Simulation summary

amorphous In-Zn mixed oxide with a molar In-to-Zn ratio of 1:1, O atom (bonded to 2 In and 1 Zn; 3.49 Å from the defect) at interstitial H (charge -1; as H on metal; nearest metals Zn at 1.6 Å, Zn at 1.6 Å, In at 2.9 Å, In at 2.9 Å and In at 3.2 Å) | r2SCAN (remark: not checked against measurements; a learned potential made the glass; usually not the lowest form at this charge; includes a lasting rearrangement of the glass; without the cell's charged background, about 0.2 eV higher per unit of positive charge; with the core hole its sign may differ) | initial-state contribution to the O 1s binding energy shift from the average over O atoms in the defect-free film -0.21 eV | initial-state O 1s core-level shift (CLS) from the same atom's binding energy in the pristine structure 0.17 eV
(0001) face of 4H-SiC fully covered with OH, one on each surface Si atom, ordered monolayer of the silanetriol C6H8O3Si (O-H* + R-Si(OH)3 → O-Si(OH)2R* + H2O, R = phenyl) | optB88-vdW on rev-vdW-DF2 geometries (remark: this kind of calculation missed its lab check; on the hexagonally stacked one of this polytype's two terraces; the silanes aren't cross-linked) | surface coverage that minimizes the energy per molecule (out of 3.49, 4.07 and 4.88) 3.49 molecules/nm²
dehydrated a-SiO2 (strained, exposed Si sites, 1.4 free OH nm⁻²), C atom (bonded to N and 3 C; one of 2 alike) of intact adsorbed SiH2(NHtBu)2, coverage 0.69 per nm² | HSE06 ΔSCF on r²SCAN+rVV10 geometries (remark: not checked against measurements; one small patch, and a learned potential made the glass; the surface is metastable, as it has a lower form) | core-level C 1s binding-energy shift (relative to C bonded to N and 3 C in gaseous SiH2(NHtBu)2) 1.04 eV
breaking of the silicon-oxygen (Si-O) bond of Si(C6H5)(OH)2-OSiH3, a cluster model of a low-k film or a silane monolayer, by the F⁻ anion in water, 3 further explicit waters, etchant at 1 mol/L, associative path | LC-ωPBE-D3(BJ)/SMD//B3LYP-D4 (remark: this method missed its lab check) | ΔGRC relative to isolated reactants (T = 25 °C) 14.9 kJ mol⁻¹ | relative Gibbs energy of TS1 (Si-F formation, 25 °C, separated reactants taken as zero) 38.6 kJ mol⁻¹ | Gibbs free energy of the intermediate (adduct) relative to the separated reactants at 25 °C 37.2 kJ mol⁻¹ | Gibbs free energy of TS2 (Si–O bond cleavage) relative to the separated reactants at 25 °C 66.6 kJ mol⁻¹ | Gibbs free energy change from the separated reactants to the product complex at 25 °C 39.2 kJ mol⁻¹